## Sr2Cr3O8(0 1 1) slab (P-1), O termination above O and SrCr
r²SCAN+U results
outward relaxation of surface O atoms relative to the slab center: -0.13 Å

## AgCuAl2O4 (P-6m2), Ag–Cu exchange defect, charge: 0
r²SCAN results
energy cost of swapping two nearby atoms: 0.32 eV

## trigonal Mg3Bi2, point defect Sc(Mg), under growth conditions most conducive to the defect, on the 1a site at (0, 0, 0)
r²SCAN+rVV10 with HSE06 band edges results
remark: further charges may be stable
defect formation energy of the +1 charge state for E_F at the valence band edge: -0.03 eV

## Y3Au3Sb4 (I-43d), point defect H(i), at the chemical potential limit most favorable to the defect
r²SCAN with HSE06 band edges results
defect formation energy of the +1 charge state for E_F at the valence band edge: 0.81 eV
defect formation energy of the 0 charge state for E_F at the valence band edge: 1.78 eV
defect formation energy of the -1 charge state for E_F at the valence band edge: 2.92 eV

## baddeleyite-type HfO2, Mg(Hf)-Si(Hf) complex
r²SCAN results
remark: some electrons of Mg_Hf–Si_Hf(-3) may be the host's own; some electrons of Mg_Hf–Si_Hf(-4) may be the host's own; Mg_Hf–Si_Hf(-4) may not be converged
transition level (3-/4-) above E_v: 4.90 eV

## diamond-cubic Ge, As(Ge)-N(Ge) complex
HSE06 results
μ_spin(q = 0): 0 Bohr magnetons

## Sr2Co(BO3)2 (C2/m)
r²SCAN+U results
minimum boron–oxygen bond distance d_min: 1.37 Å
minimum cobalt–oxygen bond distance d_min: 2.10 Å
minimum strontium–oxygen bond distance d_min: 2.58 Å

## Sr2YAlTe5 (Cmc21), point defect La(Sr), 4a (0, 0.12, 0)
HSE06 results
remark: further charges may be stable
donor level (+/0) above E_v: 1.73 eV
donor level (+/0) below E_c: 0.03 eV